DFT results

## free-standing (101) slab of polar orthorhombic (Pca21) ZrO2 with 8 cation layers, polar c axis, +3% in-plane biaxial strain, 1 OH⁻ on the P+ face and 1 H⁺ on the P− face per 39 Å²
one-shot HSE06 on r2SCAN+rVV10 orbitals and geometries results
remark: not checked against measurements; the bare film is only metastable
formation energy per pair of surface charges from the clean film and H2O (negative when energetically favoured): -2.031 eV

## free-standing (010) slab of polar orthorhombic (Pca21) Hf0.5Zr0.5O2 with 6 cation layers, peroxide-forming O adatoms at a coverage of 1 per 27 Å² on each side, polar axis along [001], Hf and Zr on alternating planes
r2SCAN+rVV10 results
remark: not checked against measurements; the bare film is only metastable
energy to add oxygen from O2 to the adsorbate-free film as peroxide, per added atom (negative if downhill): 0.028 eV
shift in bulk-based ionization potential from the bare-slab value (averaged over both surfaces): 0.00 eV